Computed values

compound	space group	functional	result
Nb2VGe6	No. 21	r2SCAN	elastic constant (C44) 108 GPa; elastic constant (C55) 112 GPa; elastic constant (C66) 112 GPa
CuAu5	Cmmm	r2SCAN	elastic constant (C44) 30.6 GPa; elastic constant (C55) 42.5 GPa; elastic constant (C66) 21.6 GPa
V3Fe2Pt3	No. 71	r2SCAN	elastic constant (C44) 134 GPa; elastic constant (C55) 123 GPa; elastic constant (C66) 125 GPa
Fe3Pd5	No. 123	r2SCAN	elastic constant (C11) 289 GPa; elastic constant (C12) 98.3 GPa; elastic constant (C13) 145 GPa; elastic constant (C33) 248 GPa; elastic constant (C44) 85.9 GPa; elastic constant (C66) 34.3 GPa
V2Ni9Pd	No. 123	r2SCAN	elastic constant (C11) 315 GPa; elastic constant (C12) 183 GPa; elastic constant (C13) 179 GPa; elastic constant (C33) 304 GPa; elastic constant (C44) 129 GPa; elastic constant (C66) 146 GPa
NiAs-type rhodium monotelluride	-	r2SCAN	elastic constant (C11) 188 GPa; elastic constant (C12) 112 GPa; elastic constant (C13) 102 GPa; elastic constant (C33) 206 GPa; elastic constant (C44) 33.2 GPa
BaMgRh2	No. 166	r2SCAN	elastic constant (C11) 144 GPa; elastic constant (C12) 68.0 GPa; elastic constant (C13) 21.5 GPa; elastic constant (C33) 93.0 GPa; elastic constant (C44) 12.0 GPa; elastic constant (C14) -3.3 GPa
Mg4MnAu5	No. 123	r2SCAN	elastic constant (C11) 119 GPa; elastic constant (C12) 86.2 GPa; elastic constant (C13) 86.8 GPa; elastic constant (C33) 117 GPa; elastic constant (C44) 58.9 GPa; elastic constant (C66) 59.4 GPa
Mn5Fe	Cmmm	r2SCAN	elastic constant (C11) 94.2 GPa; elastic constant (C12) 78.6 GPa; elastic constant (C13) 63.2 GPa; elastic constant (C22) 172 GPa; elastic constant (C23) -2.5 GPa; elastic constant (C33) 188 GPa
YMgNi2Ge2	P-3m1	r2SCAN	elastic constant (C11) 227 GPa; elastic constant (C12) 86.0 GPa; elastic constant (C13) 58.1 GPa; elastic constant (C33) 168 GPa; elastic constant (C44) 55.9 GPa; elastic constant (C14) 20.8 GPa
CoGeSe	P21	r2SCAN	elastic constant (C44) 87.1 GPa; elastic constant (C55) 76.1 GPa; elastic constant (C66) 104 GPa; elastic constant (C15) 11.9 GPa; elastic constant (C25) -12.7 GPa; elastic constant (C35) -30.6 GPa
Sc2Ir2Al	No. 71	r2SCAN	elastic constant (C44) 22.4 GPa; elastic constant (C55) 39.6 GPa; elastic constant (C66) 64.3 GPa
Pr2Co12P7	No. 174	r2SCAN	elastic constant (C11) 335 GPa; elastic constant (C12) 130 GPa; elastic constant (C13) 115 GPa; elastic constant (C33) 296 GPa; elastic constant (C44) 106 GPa
Cs2Tl2PtO6	No. 12	r2SCAN	elastic constant (C44) 13.3 GPa; elastic constant (C55) 17.1 GPa; elastic constant (C66) 37.5 GPa; elastic constant (C15) -4.2 GPa; elastic constant (C25) -0.5 GPa; elastic constant (C35) -4.8 GPa
Y2AlCrO6	No. 14	r2SCAN+U	elastic constant (C11) 351 GPa; elastic constant (C12) 153 GPa; elastic constant (C13) 134 GPa; elastic constant (C22) 328 GPa; elastic constant (C23) 137 GPa; elastic constant (C33) 358 GPa
Sc2SbO2	No. 139	r2SCAN	elastic constant (C11) 169 GPa; elastic constant (C12) 103 GPa; elastic constant (C13) 37.0 GPa; elastic constant (C33) 151 GPa; elastic constant (C44) 16.6 GPa; elastic constant (C66) 77.4 GPa
HfZrTiNi2Pd2As4	Pm	r2SCAN	elastic constant (C11) 203 GPa; elastic constant (C12) 107 GPa; elastic constant (C13) 91.3 GPa; elastic constant (C22) 217 GPa; elastic constant (C23) 106 GPa; elastic constant (C33) 253 GPa
Y2Au5Al8Si2	No. 65	r2SCAN	elastic constant (C44) 60.9 GPa; elastic constant (C55) 42.5 GPa; elastic constant (C66) 61.2 GPa
C9H12BIO5	No. 2	r2SCAN+rVV10	elastic constant (C44) 8.3 GPa; elastic constant (C55) 8.7 GPa; elastic constant (C66) 8.8 GPa; elastic constant (C14) 0.7 GPa; elastic constant (C15) 0.7 GPa; elastic constant (C16) -3.5 GPa
Y6SnS5	No. 12	r2SCAN	elastic constant (C44) 71.0 GPa; elastic constant (C55) 72.2 GPa; elastic constant (C66) 53.0 GPa; elastic constant (C15) -27.3 GPa; elastic constant (C25) 26.2 GPa; elastic constant (C35) 0.2 GPa
Pt9GaAl2	No. 123	r2SCAN	elastic constant (C11) 341 GPa; elastic constant (C12) 198 GPa; elastic constant (C13) 196 GPa; elastic constant (C33) 340 GPa; elastic constant (C44) 111 GPa; elastic constant (C66) 114 GPa
PuPt	No. 63	r2SCAN	elastic constant (C11) 128 GPa; elastic constant (C12) 74.2 GPa; elastic constant (C13) 91.0 GPa; elastic constant (C22) 148 GPa; elastic constant (C23) 85.5 GPa; elastic constant (C33) 141 GPa
Tl2ZnGeTe4	I-42m	r2SCAN+rVV10	elastic constant (C11) 42.5 GPa; elastic constant (C12) 20.6 GPa; elastic constant (C13) 17.7 GPa; elastic constant (C33) 67.7 GPa; elastic constant (C44) 17.0 GPa; elastic constant (C66) 14.9 GPa
ZrMnCo2Ir2Al2	No. 115	r2SCAN	elastic constant (C11) 334 GPa; elastic constant (C12) 91.3 GPa; elastic constant (C13) 155 GPa; elastic constant (C33) 284 GPa; elastic constant (C44) 125 GPa; elastic constant (C66) 67.6 GPa